Computed values

HSE06 gives a neutral missing silicon atom in MoNbSi [Pnma] (24-atom supercell) a density of electronic states g(E) within roughly 0.4 eV on either side of the Fermi level of 0.499 states/eV per atom.
LDA predicts that a neutral aluminum-on-germanium antisite in Al3CuGe2Y3 [P31m] (27-atom supercell) has a density of electronic states g(E) within roughly 0.4 eV on either side of the Fermi level of 0.424 states/eV per atom.
HSE06 predicts that As substituting for Ge in Sc5Ge2Te2 [Cmce] (1 in 8) has a density of electronic states g(E) within roughly 0.4 eV on either side of the Fermi level of 0.635 states/eV per atom.
r2SCAN+SOC predicts that a neutral Pt vacancy in ScRhPt2 [P4/mmm] (32-atom cell) has a density of electronic states g(E) within roughly 0.4 eV on either side of the Fermi level of 0.774 states/eV per atom.
r²SCAN gives Au7Ga4Y3 [P-1] a density of electronic states g(E) within roughly 0.4 eV on either side of the Fermi level of 0.452 states/eV per atom.
LDA predicts that a neutral missing zirconium atom (site 3 of 3) in ordered Zr0.75Ti0.25Se0.25Te1.75 [P3m1] (36-atom supercell) has a density of electronic states g(E) within roughly 0.4 eV on either side of the Fermi level of 0.512 states/eV per atom.
r²SCAN predicts that a neutral missing cobalt atom in CoRu5Ta2 [P4/mmm] (32-atom supercell) has a density of electronic states g(E) within roughly 0.4 eV on either side of the Fermi level of 1.085 states/eV per atom.
r2SCAN+rVV10 predicts that a neutral germanium-on-nickel antisite (4-fold site) in GaGe4La2Ni3 [P-4m2] (30-atom supercell) has a density of electronic states g(E) within roughly 0.4 eV on either side of the Fermi level of 0.338 states/eV per atom.